## TlAuBr2 in C2/m
r2SCAN+rVV10 shifted to the HSE06 gap results
refractive index at 589 nm (at 36° from c): 2.31
refractive index at 589 nm (along b): 2.31
refractive index at 589 nm (at 53° from a): 2.53

## Y3CuGa2Al3 in P-62m
r²SCAN results
mean Bader basin volume (Y): 16.2 Å³
mean Bader basin volume (Cu): 22.8 Å³
mean Bader basin volume (Ga): 27.9 Å³
mean Bader basin volume (Al): 16.9 Å³